Computed values

With PBEsol + Landauer transport, we obtain for B at the Σ13(510)[001] symmetric tilt GB in bcc W (interstitial dopant, areal concentration 3.91×10¹⁸ m⁻²) (remark: the same calculation in r2SCAN missed its lab check on pure metals' clean boundaries; may not be converged) an added area-specific resistance vs. the undoped boundary of 0.219 fΩ m², a specific resistance of 0.974 fΩ m², a mean electron reflectivity of 48.3 % and a G/A (Landauer) of 0.4957 ×10¹⁵ S/m².